Computed values

1. ordered In0.75Ga0.25N (space group P3m1), neutral V_In defect (site 2 of 3), 32-atom cell, from the pure elements: DFT (PBE) formation energy 5.77 eV
2. ordered CdS0.75Se0.25 (space group P3m1), neutral V_S defect (site 1 of 3), 32-atom cell, from the pure elements: DFT (PBEsol) (remark: doubtful: it includes the strain energy of another functional's geometry) formation energy 3.05 eV
3. TaSi3C4 (space group P3m1), neutral V_C defect (site 2 of 4), 32-atom cell, from the pure elements: AM05 (remark: doubtful: it includes the strain energy of another functional's geometry) formation energy 2.12 eV
4. lanthanum oxide (space group P-3m1), neutral La_i defect, under -1% of biaxial strain in the (0001) plane, 30-atom cell, La-rich: PET-OMat-S (machine-learned potential) formation energy 5.61 eV
5. ZrSSe (space group P-6m2), neutral V_Se defect, 24-atom cell, from the pure elements: PET-OMat-S (machine-learned potential) (remark: doubtful: it includes the strain energy of another functional's geometry) formation energy 1.68 eV
6. CdSn5S6 (space group Pm), neutral S_Sn defect (site 3 of 5), 24-atom cell, from the pure elements: optB86b-vdW (remark: doubtful: it includes the strain energy of another functional's geometry) formation energy 1.82 eV
7. A15 Ti3Ir, neutral V_Ir defect, 32-atom cell, Ir-rich: SevenNet-l3i5 (machine-learned potential) formation energy 3.62 eV
8. Mo3Al8 (space group C2/m), neutral V_Mo defect (12-fold site), 33-atom cell, Al-rich: MACE-MPA-0 (machine-learned potential) formation energy 0.48 eV